rock-salt ZnS (No. 225), initial structure: rock salt by DFT-r2SCAN => energy relative to the wurtzite structure 311.6 meV/atom